First-principles data

Fe₇Ni (No. 229) by r²SCAN → L* value 79, CIE 1976 a* coordinate 0.00, b* value 4, metric chroma C*ab 4
Li2Mg2NiRhIn2 (P-4m2) by r²SCAN → L* value 80, CIE 1976 a* coordinate 3, b* value 13, metric chroma C*ab 13
LaMgPt4Al2 (R-3m) by r²SCAN → L* value 86, CIE 1976 a* coordinate -2, b* value 12, metric chroma C*ab 12
Cu2Ag3Zn4 (C2/m) by r²SCAN → L* value 88, CIE 1976 a* coordinate 6, b* value 18, metric chroma C*ab 19
ScHf₄Ti (No. 5) by r²SCAN → L* value 80, CIE 1976 a* coordinate -2, b* value 1, metric chroma C*ab 2
Mg₃Pd₂Zn₂Ga₄ (No. 164) by r²SCAN → L* value 82, CIE 1976 a* coordinate 1, b* value -6, metric chroma C*ab 6
LaCu₂Zn₃ (No. 191) by r²SCAN → L* value 79, CIE 1976 a* coordinate 3, b* value -2, metric chroma C*ab 3
Ta₅W₅Mo₂ (No. 12) by r²SCAN → L* value 78, CIE 1976 a* coordinate 2, b* value 2, metric chroma C*ab 3